{"formula": "antiparallel bilayer of WSi2N4 midway between AbBcBbA BaAcAaB and AbBcBbA CbBaBbC stacking", "case": "stacking listed bottom to top, anions in uppercase", "xc": "HSE06-D3(BJ) on r2SCAN+rVV10 geometries", "remark": "not checked against measurements; sensitive to the layer spacing, which this method didn't relax", "energy relative to AbBcBbA BaAcAaB stacking [meV per unit cell]": 49.73}
{"formula": "antiparallel bilayer of MoSi2N4 in AbBcBbA CbBaBbC stacking", "case": "stacking listed bottom to top, anions in uppercase", "xc": "optB86b-vdW", "remark": "not checked against measurements; sensitive to the choice of valence shells", "energy relative to AbBcBbA BaAcAaB stacking [meV per unit cell]": 37.79, "interlayer spacing between the facing atomic planes [Å]": 3.109}